BiGaTeO6 in P312, (0001) surface / r2SCAN meta-GGA (remark: may be polar) / E_surf 2.17 J m⁻²
Pb2MgUO6 in P21/c, (11-1) surface / r2SCAN meta-GGA (remark: perhaps lowered by a distortion) / E_surf 0.55 J m⁻²
Te2BrCl in C2/m, (201) surface / r2SCAN+rVV10 / E_surf 0.17 J m⁻²
Ta8Mn in I4/mmm, (210) face, spin-unpolarized / r2SCAN meta-GGA / E_surf 2.78 J m⁻²
FeSi in Pm-3m, (211) surface, no spin / r2SCAN meta-GGA / E_surf 2.32 J m⁻²
Ba3NiO4 in R-3c, (11-20) face / r2SCAN meta-GGA / E_surf 0.76 J m⁻²
K3AsSe3 in P213, (201) face / r2SCAN+rVV10 (remark: perhaps lowered by a distortion) / E_surf 0.36 J m⁻²
Ag2HgSnTe4 in I-4, (101) face / r2SCAN+rVV10 / E_surf 0.35 J m⁻²
Hf5Ge3 in I4/mcm, (101) face / r2SCAN meta-GGA / E_surf 1.75 J m⁻²
Mn3Pt in P63/mmc, (0001) face / r2SCAN meta-GGA / E_surf 1.62 J m⁻²
Pb2SeI2 in R-3m, (0001) face / r2SCAN+rVV10 / E_surf 0.10 J m⁻²
Bi2TeSe2 in Pnma, (100) face / r2SCAN+rVV10 / E_surf 0.24 J m⁻²